DFT results

Ca2Rh2Ge (space group C2/c); DFT-r2SCAN; density of states at the Fermi energy: 0.42 per eV per atom
Zn₃Pt₁₂W (space group P4/mmm); DFT-r2SCAN; NN Pt–Zn separation: 2.71 Å; first-neighbor distance r(Pt–Pt): 2.74 Å; NN W–Pt separation: 2.74 Å
PdV2Se2S4 (space group C2/m); r2SCAN+rVV10; 44 component of the elastic stiffness tensor in Voigt notation: 20.3 GPa; 55 component of the elastic stiffness tensor in Voigt notation: 18.3 GPa; 66 component of the elastic stiffness tensor in Voigt notation: 13.1 GPa; 15 component of the elastic stiffness tensor in Voigt notation: 1.4 GPa; 25 component of the elastic stiffness tensor in Voigt notation: 4.1 GPa; 35 component of the elastic stiffness tensor in Voigt notation: 23.4 GPa
RuPuSrO₆ (space group P3̄1c); r2SCAN+U; calculated direct band gap: 1.18 eV
Tl₆Br₃ClF₂ (space group C2/m); r2SCAN + SOC; VB spin splitting: 0.00 meV; valence-band spin-splitting coefficient α: 0.00 eV Å; CB spin splitting: 0.00 meV; conduction band spin splitting parameter α_c: 0.00 eV Å
Ba3InHf2O9 (space group P-3m1); DFT-r2SCAN; normalized volume derivative of the magnetic moment, (V/M)(dM/dV): 0.46; bulk modulus: 144 GPa
CsNH₂SO₃ (space group Pnma); DFT-r2SCAN; electron occupation of the 3p subshell per sulfur atom: 1.3; centroid of the occupied S 3p PDOS (E_VBM = 0): -5.97 eV; electron occupation of the 2p subshell per oxygen atom: 4.9; centroid of the occupied O 2p PDOS (E_VBM = 0): -2.37 eV
RbKCuF4 (space group Cmcm); r2SCAN+U; NN Cu–F separation: 1.90 Å; NN Rb–F separation: 2.72 Å; NN K–F separation: 2.74 Å
Al₂Cs₃As₃ (space group P2₁/m); r2SCAN+rVV10 shifted to the HSE06 gap; calculated energy difference ΔE (absorption onset minus band gap): 0.21 eV; direct-transition absorption onset at α = 10 × 10⁴ cm⁻¹: 2.77 eV; absorption coefficient at 589 nm from direct transitions: 1.5 per μm; ideal solar conversion efficiency of a 0.5 micron thick PV cell without phonon-assisted absorption: 21.0 %
Pt₂Mn₂O₇ (space group Fd3̄m); r2SCAN+U; atomic volume: 10.7 Å³ per atom
In₄NiEu (space group Cmcm); DFT-r2SCAN (remark: metallic, and in good metals electrons carry most of the heat); ratio of bulk to shear moduli (K/G): 1.80; P-wave velocity V_P: 3.63 km/s; transverse elastic wave velocity v_t: 2.05 km/s; average elastic wave velocity v_m: 2.28 km/s; θ_D: 240 K; lower limit of lattice thermal conductivity: 0.54 W/m·K
TaO₂F (space group Cc); DFT-r2SCAN; hull distance: 38 meV atom⁻¹; atomisation energy per atom: 6.87 eV/atom; D_calc: 6.52 g/cm3; formation energy per atom including spin-orbit coupling: -3.241 eV/atom
VSrCsI₆ (space group C2); r2SCAN+U+rVV10 shifted to the HSE06 gap; calculated energy difference ΔE (absorption onset minus band gap): 0.05 eV; direct-transition absorption onset at α = 10 × 10⁴ cm⁻¹: 3.56 eV; absorption coefficient at 589 nm from direct transitions: 0.00 per μm; ideal solar conversion efficiency of a 0.5 micron thick PV cell without phonon-assisted absorption: 18.6 %
RhRu₅Ta₄ (space group C2/m); DFT-r2SCAN; E_form: -0.44 eV/atom
CuK₂P₄O₁₂ (space group Cc); DFT-r2SCAN; site-projected magnetic moment of Cu: 0.75 μ_B
RbLiB2Cl8 (space group R-3); r2SCAN shifted to the HSE06 gap; n(0): 1.68; ion-clamped dielectric constant: 2.83; optical constant n at 589 nm: 1.70; Δn (long-wavelength limit): 0.006; Δn at 589 nm: 0.006; Abbe number: 55